HSE06 ΔSCF on r²SCAN+rVV10 geometries run on hydroxylated monoclinic HfO2(-111), with 2.3 terminal OH and 2.3 bridging OH per nm², N atom (in C16H40N4Ta; bonded to 2 C and Ta; one of 2 alike) of reacted Ta(NtBu)(NEt2)3 (turned into C16H40N4Ta (with H from the slab, on O)), coverage 0.57 per nm² (remark: not checked against measurements; other products may be lower) finished: core-level N 1s binding-energy shift (relative to N bonded to 2 C and Ta in gaseous Ta(NtBu)(NEt2)3) = -0.24 eV